Calculated properties

Within rev-vdW-DF2, Cu(CH3C(O)CHC(CH2)O)(P(CH3)3) adsorbed on Al/Cu-terminated η2-CuAl(001) (axes b < c < a) (remark: a bond is so stretched that an adsorbate may be little more than its pieces) is found to have a shortest interfacial Cu–Al bond, adsorbate Cu to surface Al of 2.44 Å, a shortest Cu-Cu bond length at the adsorbate/surface interface of 2.48 Å, a shortest interfacial C–Al bond, adsorbate C to surface Al of 2.15 Å, a shortest interfacial O–Al bond, adsorbate O to surface Al of 1.82 Å, a longest C-C bond length in the adsorbate of 1.50 Å and a maximum C–O bond distance in the adsorbate of 1.33 Å.